Computed values

With rVV10, we obtain for monoclinic SiH2Br2 (space group C2/c) (remark: doubtful) a conduction-band effective mass of 0.56 m0.
With rev-vdW-DF2, we obtain for monoclinic PbIBr2 (space group C2/m) a conduction-band effective mass of 0.75 m0.
Calculations on trigonal Cs2MnF6 (space group P-3m1) with DFT (r2SCAN) yield a conduction-band effective mass of 5.09 m0.
With rev-vdW-DF2, we obtain for trigonal HfRuCl6 (space group P-31m) (remark: doubtful) a conduction-band effective mass of 1.89 m0.
Calculations on monoclinic MgHgZnCdS4 (space group Cm) with DFT (PBEsol) yield a conduction-band effective mass of 0.13 m0.
Calculations on tetragonal Na2InH5 (space group P4/mmm) with AM05 yield a conduction-band effective mass of 0.38 m0.
Calculations on orthorhombic Au2CdSiSe4 (space group Pmn2_1) with vdW-DF yield a conduction-band effective mass of 0.45 m0.
With DFT (PBEsol), we obtain for orthorhombic Cu4Zn2SiGeS8 (space group Amm2) a conduction-band effective mass of 0.18 m0.
With DFT (r2SCAN), we obtain for rhombohedral Pb7S3SeTe3 (space group R3m) a conduction-band effective mass of 0.26 m0.
Calculations on orthorhombic Ag3AsS4 (space group Pmn2_1) (+2% biaxial strain parallel to (100)) with DFT (r2SCAN) yield a conduction-band effective mass of 0.17 m0.
With TASK, we obtain for trigonal Hf2Sn3S4Se6 (space group P3m1) (-0.75% biaxial strain parallel to (0001)) a conduction-band effective mass of 0.50 m0.
With DFT (r2SCAN), we obtain for Ag3TlZrS4 (space group P-43m) (remark: doubtful) a conduction-band effective mass of 0.66 m0.
With MS2, we obtain for Ga3Se2S (space group P3m1) a conduction-band effective mass of 0.23 m0.
With DFT (r2SCAN), we obtain for orthorhombic NaNbS3 (space group Amm2) a conduction-band effective mass of 0.47 m0.
With DFT (PBEsol), we obtain for trigonal MgGeZn4O6 (space group P3) a conduction-band effective mass of 0.55 m0.
With DFT (PBEsol), we obtain for trigonal RbCrTeO6 (space group P312) (under an applied pressure of 5 GPa) (remark: doubtful: the gap is so narrow that the bands may be inverted) a conduction-band effective mass of 0.80 m0.